At the HSE06 on r²SCAN geometries level, an O atom (bonded to 1 In, 1 Ga and 1 Zn; 3.16 Å from the defect) at an O vacancy holding one H (charge +1; as H on metal; the missing O was bonded to 4 In; nearest metals In at 2.0 Å, In at 2.2 Å, In at 2.2 Å, In at 2.3 Å and Ga at 3.3 Å) in amorphous multicomponent oxide with In, Ga and Zn cations in a mole ratio of 3:2:1 (remark: such values missed their lab check; a learned potential made the glass) shows a ¹⁷O NMR quadrupolar coupling parameter C_Q of 4.36 MHz.

At the HSE06 on r²SCAN geometries level, an O atom (bonded to 3 In and 1 Zn at 1.99 to 2.21 Å) (the higher in coupling of 2 such) in amorphous multicomponent oxide with In, Ga and Zn cations in a mole ratio of 2:1:3 (no defects, quench #5) (remark: such values missed their lab check; a learned potential made the glass) shows a ¹⁷O NMR quadrupolar coupling parameter C_Q of 0.78 MHz.

At the HSE06 on r²SCAN geometries level, an O atom (bonded to 2 Ga and 1 Zn; 3.46 Å from the defect) at an O vacancy holding two H (charge +2; as one H on metal and a hydroxyl; the missing O was bonded to 3 Ga; nearest metals Ga at 1.9 Å, Ga at 2.0 Å, Ga at 2.1 Å, Zn at 3.0 Å and Ga at 3.1 Å) in non-crystalline Ga-Zn oxide of metal composition Ga:Zn = 5:1 (remark: such values missed their lab check; a learned potential made the glass) shows a ¹⁷O NMR quadrupolar coupling parameter C_Q of 5.72 MHz.

At the LAK on r²SCAN geometries level, an O atom (bonded to 1 In and 3 Zn; 3.68 Å from the defect) at interstitial H (charge -1; as H on metal; nearest metals Zn at 1.7 Å, Zn at 1.7 Å, Zn at 2.6 Å, Zn at 2.7 Å and Zn at 2.9 Å) in amorphous In-Zn oxide (In:Zn = 1:2) (remark: such values missed their lab check; a learned potential made the glass; usually not the lowest form at this charge; includes a lasting rearrangement of the glass) shows a ¹⁷O NMR quadrupolar coupling parameter C_Q of -1.01 MHz.

At the HSE06 on r²SCAN geometries level, an O atom (bonded to 1 Ga and 2 Zn; 2.47 Å from the defect) at an O vacancy holding one H (charge -1; as H on metal; the missing O was bonded to 2 Ga and 2 Zn; nearest metals Ga at 1.1 Å, Ga at 1.7 Å, Zn at 2.3 Å, Zn at 2.4 Å and Zn at 3.5 Å) in non-crystalline Ga-Zn oxide of metal composition Ga:Zn = 1:1 (remark: such values missed their lab check; a learned potential made the glass; metals trap two of the electrons) shows a ¹⁷O NMR quadrupolar coupling parameter C_Q of 4.56 MHz.

At the r2SCAN meta-GGA level, an O atom (bonded to 3 Ga; 2.29 Å from the defect) at an O vacancy (charge 0; the missing O was bonded to 1 In and 3 Ga; nearest metals Ga at 1.5 Å, Ga at 2.0 Å, Ga at 2.4 Å, In at 2.5 Å and Ga at 3.2 Å) in amorphous multicomponent oxide with In, Ga and Zn cations in a mole ratio of 1:4:1 (remark: such values missed their lab check; a learned potential made the glass) shows a ¹⁷O NMR quadrupolar coupling parameter C_Q of 4.41 MHz and an electric-field-gradient (EFG) asymmetry η of 0.63.

According to r2SCAN meta-GGA, an O atom (bonded to 2 In and 1 Zn at 1.93 to 2.14 Å) in non-crystalline In-Zn oxide of metal composition In:Zn = 2:1 (no defects, quench #4) (remark: such values missed their lab check; a learned potential made the glass) has a ¹⁷O NMR quadrupolar coupling parameter C_Q of 5.75 MHz and an electric-field-gradient (EFG) asymmetry η of 0.45.

At the r2SCAN meta-GGA level, an O atom (bonded to 2 Ga and 1 Zn; 2.49 Å from the defect) at interstitial H (charge -1; as a hydroxyl; nearest metals Ga at 2.3 Å, Zn at 2.5 Å, Ga at 2.7 Å, Zn at 2.8 Å and Ga at 2.9 Å) in non-crystalline Ga-Zn oxide of metal composition Ga:Zn = 2:1 (remark: such values missed their lab check; a learned potential made the glass; metals trap two of the electrons) shows a ¹⁷O NMR quadrupolar coupling parameter C_Q of 6.16 MHz and an electric-field-gradient (EFG) asymmetry η of 0.34.

According to HSE06 on r²SCAN geometries, an O atom (bonded to 4 Zn at 1.96 to 2.02 Å) in non-crystalline Ga-Zn oxide of metal composition Ga:Zn = 1:5 (no defects, quench #7) (remark: such values missed their lab check; a learned potential made the glass) has a ¹⁷O NMR quadrupolar coupling parameter C_Q of -2.53 MHz.

At the HSE06 on r²SCAN geometries level, an O atom (bonded to 1 In and 2 Ga at 1.82 to 2.10 Å) in non-crystalline In-Ga oxide of metal composition In:Ga = 1:2 (no defects, quench #5) (remark: such values missed their lab check; a learned potential made the glass) shows a ¹⁷O NMR quadrupolar coupling parameter C_Q of 6.34 MHz.

According to r2SCAN meta-GGA, an O atom (bonded to 1 In, 2 Ga and 1 Zn; 2.55 Å from the defect) at interstitial H (charge -1; as H on metal; nearest metals Ga at 1.6 Å, Zn at 2.1 Å, In at 2.8 Å, Zn at 3.0 Å and Zn at 3.2 Å) in amorphous multicomponent oxide with In, Ga and Zn cations in a mole ratio of 1:2:1 (remark: such values missed their lab check; a learned potential made the glass; usually not the lowest form at this charge) has a ¹⁷O NMR quadrupolar coupling parameter C_Q of 2.23 MHz and an electric-field-gradient (EFG) asymmetry η of 0.39.

According to r2SCAN meta-GGA, an O atom (bonded to 1 In and 3 Ga at 1.90 to 2.20 Å) in non-crystalline In-Ga oxide of metal composition In:Ga = 1:5 (no defects, quench #7) (remark: such values missed their lab check; a learned potential made the glass) has a ¹⁷O NMR quadrupolar coupling parameter C_Q of 3.14 MHz and an electric-field-gradient (EFG) asymmetry η of 0.09.

According to r2SCAN meta-GGA, an O atom (bonded to 1 In and 3 Ga at 1.84 to 2.23 Å) in amorphous In-Ga oxide (In:Ga = 1:1) (defect-free, quenched sample 8) (remark: such values missed their lab check; a learned potential made the glass) has a ¹⁷O NMR quadrupolar coupling parameter C_Q of 1.61 MHz and an electric-field-gradient (EFG) asymmetry η of 0.57.

At the LAK on r²SCAN geometries level, an O atom (bonded to 4 In; 3.00 Å from the defect) at an O vacancy (charge +2; the missing O was bonded to 3 In; nearest metals In at 2.1 Å, In at 2.2 Å, In at 2.4 Å, In at 2.8 Å and In at 3.3 Å) in a-In2O3 (remark: such values missed their lab check; a learned potential made the glass; the sign means little, as η is near 1) shows a ¹⁷O NMR quadrupolar coupling parameter C_Q of 2.41 MHz.

According to r2SCAN meta-GGA, an O atom (bonded to 3 In and 1 Zn; 3.80 Å from the defect) at interstitial H (charge +1; as a hydroxyl; nearest metals In at 2.4 Å, Zn at 2.5 Å, In at 2.6 Å, In at 2.7 Å and In at 3.0 Å) in amorphous multicomponent oxide with In, Ga and Zn cations in a mole ratio of 5:1:6 (remark: such values missed their lab check; a learned potential made the glass) has a ¹⁷O NMR quadrupolar coupling parameter C_Q of 3.21 MHz and an electric-field-gradient (EFG) asymmetry η of 0.21.

At the r2SCAN meta-GGA level, an O atom (bonded to 1 In, 1 Ga and 2 Zn; 3.57 Å from the defect) at an O vacancy (charge +2; the missing O was bonded to 2 In and 2 Zn; nearest metals Zn at 2.3 Å, In at 2.3 Å, In at 2.4 Å, Zn at 2.9 Å and Zn at 3.2 Å) in amorphous multicomponent oxide with In, Ga and Zn cations in a mole ratio of 1:1:2 (remark: such values missed their lab check; a learned potential made the glass; includes a lasting rearrangement of the glass) shows a ¹⁷O NMR quadrupolar coupling parameter C_Q of 4.15 MHz and an electric-field-gradient (EFG) asymmetry η of 0.62.

At the LAK on r²SCAN geometries level, an O atom (bonded to 3 In; 3.43 Å from the defect) at interstitial H (charge +1; as a hydroxyl; nearest metals In at 2.7 Å, In at 2.7 Å, In at 2.8 Å, In at 2.9 Å and In at 3.0 Å) in amorphous In-Ga oxide (In:Ga = 3:1) (remark: such values missed their lab check; a learned potential made the glass; includes a lasting rearrangement of the glass) shows a ¹⁷O NMR quadrupolar coupling parameter C_Q of 5.63 MHz.

At the r2SCAN meta-GGA level, an O atom (bonded to 3 Ga at 1.82 to 1.94 Å) in amorphous Ga2O3 (defect-free, quenched sample 7) (remark: such values missed their lab check; a learned potential made the glass) shows a ¹⁷O NMR quadrupolar coupling parameter C_Q of 5.27 MHz and an electric-field-gradient (EFG) asymmetry η of 0.33.

At the HSE06 on r²SCAN geometries level, an O atom (bonded to 2 Ga and 1 Zn; 3.29 Å from the defect) at an O vacancy holding one H (charge +1; as H on metal; the missing O was bonded to 2 Ga and 2 Zn; nearest metals Zn at 1.8 Å, Ga at 1.9 Å, Ga at 2.4 Å, Zn at 2.4 Å and Ga at 3.5 Å) in amorphous multicomponent oxide with In, Ga and Zn cations in a mole ratio of 1:3:6 (remark: such values missed their lab check; a learned potential made the glass) shows a ¹⁷O NMR quadrupolar coupling parameter C_Q of 4.86 MHz.

According to r2SCAN meta-GGA, an O atom (bonded to 3 Ga; 3.93 Å from the defect) at an O vacancy holding one H (charge -1; as H on metal; the missing O was bonded to 1 Ga and 2 Zn; nearest metals Zn at 1.2 Å, Zn at 1.8 Å, Ga at 1.9 Å, Zn at 3.3 Å and Ga at 3.8 Å) in a-InGaZnO4 (low density, 5.53 g/cc) (remark: such values missed their lab check; a learned potential made the glass; it may ionize in a larger cell; metals trap two of the electrons, and in HSE06 such forms are almost never as stable as charge +1) has a ¹⁷O NMR quadrupolar coupling parameter C_Q of 4.09 MHz and an electric-field-gradient (EFG) asymmetry η of 0.66.

According to r2SCAN meta-GGA, an O atom (bonded to 1 In and 2 Ga; 2.78 Å from the defect) at an O vacancy holding two H (charge +2; as one H on metal and a hydroxyl; the missing O was bonded to 2 In and 1 Ga; nearest metals Ga at 1.7 Å, In at 2.3 Å, In at 2.9 Å, In at 3.3 Å and Zn at 3.4 Å) in amorphous multicomponent oxide with In, Ga and Zn cations in a mole ratio of 3:1:1 (remark: such values missed their lab check; a learned potential made the glass; includes a lasting rearrangement of the glass) has a ¹⁷O NMR quadrupolar coupling parameter C_Q of 3.05 MHz and an electric-field-gradient (EFG) asymmetry η of 0.73.

At the LAK on r²SCAN geometries level, an O atom (bonded to 1 In and 3 Zn; 2.42 Å from the defect) at interstitial H (charge -1; as H on metal; nearest metals Zn at 1.6 Å, Zn at 1.7 Å, Zn at 2.0 Å, Zn at 2.6 Å and Zn at 3.4 Å) in non-crystalline In-Zn oxide of metal composition In:Zn = 1:3 (remark: such values missed their lab check; a learned potential made the glass; usually not the lowest form at this charge) shows a ¹⁷O NMR quadrupolar coupling parameter C_Q of 2.37 MHz.

At the r2SCAN meta-GGA level, an O atom (bonded to 3 In and 1 Zn; 3.58 Å from the defect) at an O vacancy (charge 0; the missing O was bonded to 3 In and 1 Ga; nearest metals In at 1.5 Å, Ga at 1.8 Å, In at 2.3 Å, In at 2.4 Å and Zn at 3.0 Å) in amorphous In-Ga-Zn oxide (In:Ga:Zn = 3:1:2) (remark: such values missed their lab check; a learned potential made the glass; it may ionize in a larger cell) shows a ¹⁷O NMR quadrupolar coupling parameter C_Q of -3.54 MHz and an electric-field-gradient (EFG) asymmetry η of 0.17.

At the r2SCAN meta-GGA level, an O atom (bonded to 1 In, 1 Ga and 2 Zn; 3.44 Å from the defect) at an O vacancy (charge 0; the missing O was bonded to 1 In and 2 Zn; nearest metals Zn at 1.8 Å, In at 1.8 Å, Zn at 1.8 Å, In at 3.4 Å and In at 3.4 Å) in amorphous In-Ga-Zn oxide (In:Ga:Zn = 1:3:2) (remark: such values missed their lab check; a learned potential made the glass) shows a ¹⁷O NMR quadrupolar coupling parameter C_Q of 2.54 MHz and an electric-field-gradient (EFG) asymmetry η of 0.42.

At the LAK on r²SCAN geometries level, an O atom (bonded to 2 In and 1 Ga; 2.53 Å from the defect) at an O vacancy holding two H (charge 0; as two H on metals; the missing O was bonded to 2 Ga and 1 Zn; nearest metals Ga at 1.6 Å, Ga at 2.1 Å, Zn at 2.1 Å, Ga at 3.2 Å and In at 3.5 Å) in amorphous multicomponent oxide with In, Ga and Zn cations in a mole ratio of 10:1:1 (remark: such values missed their lab check; a learned potential made the glass; includes a lasting rearrangement of the glass) shows a ¹⁷O NMR quadrupolar coupling parameter C_Q of 4.90 MHz.

According to LAK on r²SCAN geometries, an O atom (neighbours Zn at 1.94 Å (which has 4 O), Zn at 1.99 Å (4 O), Zn at 2.10 Å (5 O), In at 2.15 Å (6 O); 3.1 Å from the defect) at an O vacancy (charge +2; the missing O was bonded to 4 Zn; nearest metals Zn at 2.2 Å, Zn at 2.2 Å, Zn at 2.3 Å, Zn at 2.6 Å and In at 2.9 Å) in non-crystalline In-Zn oxide of metal composition In:Zn = 1:5 (remark: such values missed their lab check; a learned potential made the glass) has a ¹⁷O NMR quadrupolar coupling parameter C_Q of 2.11 MHz and an electric-field-gradient (EFG) asymmetry η of 0.63.

At the LAK on r²SCAN geometries level, an O atom (bonded to 2 In and 2 Zn; 2.98 Å from the defect) at an O vacancy (charge 0; the missing O was bonded to 3 In and 1 Zn; nearest metals Zn at 1.7 Å, In at 2.0 Å, In at 2.2 Å, In at 2.8 Å and Zn at 3.0 Å) in amorphous In-Ga-Zn oxide (In:Ga:Zn = 5:1:3) (remark: such values missed their lab check; a learned potential made the glass; it may ionize in a larger cell) shows a ¹⁷O NMR quadrupolar coupling parameter C_Q of 4.23 MHz.

According to LAK on r²SCAN geometries, an O atom (bonded to 2 In and 2 Ga; 2.61 Å from the defect) at an O vacancy (charge 0; the missing O was bonded to 2 In and 1 Ga; nearest metals In at 1.7 Å, Ga at 1.9 Å, In at 2.4 Å, In at 3.4 Å and In at 3.4 Å) in amorphous In-Ga oxide (In:Ga = 2:1) (remark: such values missed their lab check; a learned potential made the glass; it may ionize in a larger cell) has a ¹⁷O NMR quadrupolar coupling parameter C_Q of 2.04 MHz.

At the HSE06 on r²SCAN geometries level, an O atom (bonded to 3 Ga at 1.83 to 1.95 Å) in amorphous In-Ga-Zn oxide (In:Ga:Zn = 2:3:1) (defect-free, quenched sample 8) (remark: such values missed their lab check; a learned potential made the glass) shows a ¹⁷O NMR quadrupolar coupling parameter C_Q of 5.61 MHz.